PBEsol + Landauer transport run on Co substituting for Si at the asymmetric 61.9° grain boundary (1 -5 5)/(-7 -1 1) (Σ17) in fluorite CoSi2, energetically preferred among the arrangements tried, N_antisite/A = 1.98 nm⁻² (remark: the same calculation in r2SCAN missed its lab check on pure metals' clean boundaries; may depend on the cell's size; without spin, though a magnetic state lies lower; may not be converged) finished: specific resistance (resistance × area) = 2.85 fΩ m², mean reflection coefficient for electrons arriving from the (1 -5 5) grain = 69.7 %, mean reflection coefficient for electrons arriving from the (-7 -1 1) grain = 69.5 %, Landauer–Büttiker conductance per unit area = 0.2443 ×10¹⁵ S/m²
DD-r2SCAN run on silicon, point defect Pd_Si, μ_tot(q = 0) = 0 μB, μ_tot(q = -1) = 1 μB (remark: the spin is unsure; the carrier changes its orbital on the way; such barriers missed their lab check, and real ones can be far lower) finished: ΔEb for e⁻ capture (Marcus), initial charge state 0 = 0.04 eV
r2SCAN run on 4H-SiC (P63mc) doped with boron to 1.0×10²¹ cm⁻³ (2.08% of the carbon sites), periodic array of neutral dopants, site beside 4 Si (quasi-cubic), at the undoped r2SCAN lattice, site symmetry 3m (remark: the same calculation in HSE06 missed its lab check; another form is close in energy, and other methods may prefer it) finished: rigid-band optical mass change on switching on spin-orbit coupling (undoped host at the same hole concentration) = 0.0 %
r2SCAN ΔSCF run on a-InGaZnO₄ at a low density of 5.53 g/cm³, O atom (neighbours Zn at 1.86 Å (which has 3 O), In at 2.03 Å (4 O), In at 2.19 Å (6 O); 2.82 Å from the defect) at an O vacancy (charge +2; the missing O was bonded to 2 In and 1 Ga; nearest metals In at 2.4 Å, In at 2.5 Å, Ga at 2.9 Å, Ga at 3.0 Å and Zn at 3.1 Å) (remark: not checked against measurements; a learned potential made the glass; without the cell's charged background, about 0.2 eV higher per unit of positive charge) finished: O 1s core-level binding energy shift relative to the O average in the defect-free film = 0.40 eV
DD-RSH-CAM run on ordered GeSe₀.₇₅S₀.₂₅ [P-1], point defect Asᵢ, alloy with an ordered atomic arrangement (remark: a lower state may be missing; this method missed its lab check) finished: (+/−) transition level above the valence band = 0.28 eV, (+/−) transition level below the conduction band = 1.13 eV
r2SCAN-D4/SMD//B3LYP-D4 run on breaking of the silicon-silicon bond in Si(SiH₃)₂(OH)-SiH₃ (a molecular model of silicon) by liquid water, in neat water with 6 additional explicit waters, associative route (remark: this method missed its lab check; the change with temperature is unreliable) finished: base-10 logarithm of the per-bond Eyring rate (s⁻¹) in neat water at 80 °C = -1.3, base-10 logarithm of the per-bond Eyring rate (s⁻¹) in neat water at 160 °C = -0.6
HSE06 on r2SCAN geometries run on silicon carbide [P6₃mc], gallium on the silicon sublattice at the Si core of a basal 90° Shockley partial, 4H polytype, Burgers vector 1/3⟨1-100⟩, line along ⟨11-20⟩, glide plane (0001), core structure: glide set, with the double-period reconstruction, one defect per 12.3 Å of line (remark: the same calculation in r2SCAN missed its lab check in Si) finished: segregation energy to the dislocation with EF at VBM + 0.6 eV, sign chosen so that positive means attraction = 2.01 eV, segregation energy to the dislocation with EF at VBM + 2.91 eV, sign chosen so that positive means attraction = 0.57 eV
r2SCAN run on Σ31 (7-32)[11-2] symmetric tilt grain boundary in CsCl-type NiAl (remark: not checked against measurements; a lower structure may exist; the cut leaves faces that lie above the crystal's plain ones) finished: work of separation (W_sep) = 3.60 J m-2
HISS run on missing oxygen atom in amorphous In-Ga oxide with an In-to-Ga atomic ratio of 3:1, sample #8, 180 atoms (remark: a learned potential made the glass; not checked against measurements; corrected for the glass's own relaxation) finished: +2/0 transition level depth below the conduction band edge, from the global-minimum site of each charge state = -0.36 eV
ωB97X-D3(BJ) run on gas-phase oxidative addition of HCl to Ni(CO)₃ to form NiHCl(CO)₃ finished: chlorine–hydrogen distance across the broken bond in the product = 3.66 Å, Mayer's bond order for the ruptured chlorine-hydrogen bond in the reaction product = 0.04, d(Ni–Cl) of the new bond in the product = 2.22 Å, Mayer's bond order for the new nickel-chlorine bond in the reaction product = 0.84, d(Ni–H) of the new bond in the product = 1.44 Å, Mayer's bond order for the new nickel-hydrogen bond in the reaction product = 0.81
r2SCAN ΔSCF run on alpha-quartz silicon dioxide [P3₂21], nearest-neighbor V_O–Ge_Si pair, charge +2, atom: O with 3 Si at 1.77 to 1.82 Å, 1.8 Å from the defect (remark: such values missed their lab check) finished: ΔEB(O 1s) due to final-state effects (vs. the pristine host) = -0.39 eV
PBE0-D3(BJ) run on the gas-phase reaction Ru(PhEt)(chd) → Ru(PhEt) + chd, PhEt: ethylbenzene, chd: 1,3-cyclohexadiene (remark: not checked against measurements) finished: BDE_298 = 347.4 kJ mol⁻¹, ΔrS(298 K, 1 bar) = 211 J/(mol K)